| crystal | case | functional | remark | net Pt growth per cycle (400 °C) [atoms/nm²] |
|---|---|---|---|---|
| Pt(CH3)2(CO)2 + O2 + NH3 thermal ALD of Pt on an Pt(111) substrate, reactants dosed in the order listed | doses: 10 Pa for 2 s then 100 Pa for 10 s then 100 Pa for 10 s, with 5 s purges | a mean-field microkinetic model on RPBE//rev-vdW-DF2 (worse than guessing on published processes) | this model missed its lab check; the model has no sink for the precursor's carbon, so any that stays limits growth; saturation is unsure, as dense layers rebuild the surface; self-limited growth | 2.6 |